DFT results

Compound; Symmetry; Method; Result
K₂C₂O₄; Pbam, no. 55; DD-r2SCANH; calculated band gap 7.03 eV
Pd₅Ga₂Ge; Pbam, no. 55; DFT-r2SCAN; "ratio of the second-greatest to the greatest of the three principal plasma energies 0.88; share of sunlight that a flat surface absorbs 38 %; transmittance of daylight through a film 10 nm thick 30 %; plasmonic quality −ε1/ε2 at 633 nm 0.20; reflectance at 633 nm 57 %; contrast of the reflectance between polarisations at 633 nm 2 points"